First-principles data

unsupported 6-cation-layer (010) slab cleaved from ferroelectric o-HfO2 (Pca21), c-axis polarization, 2 HF added to each side of the slab, in-plane cell area 26 Å²; one-shot HSE06 on r2SCAN+rVV10 orbitals and geometries (remark: not checked against measurements; sensitive to the arrangement of H; the k-mesh can miss a band edge); IP (average of both sides): 8.68 eV; χ (mean of both faces): 2.35 eV; calculated electronic band gap (counting any surface states): 6.33 eV